First-principles data

| formula | space group | system | theory | remark | charge-state transition level (+1/0) referenced to the VBM [eV] | charge-state transition level (+1/0) under the CBM [eV] |
|---|---|---|---|---|---|---|
| ZnInGaO4 | R3m | Ge on Ga's site | HSE06 + a hydrogenic model with r²SCAN's band mass | the host's gap may be too narrow; this method missed its lab check | 3.01 | 0.03 |